{"compound": "tetragonal CdGeN2 (cadmium germanium nitride)", "space_group": "I-42d", "system": "(110) facet, film thickness 3.5 Å", "method": "vdW-DF-C09", "remark": "doubtful: it includes the strain energy of another functional's geometry", "γ_surf [J/m2]": 1.70}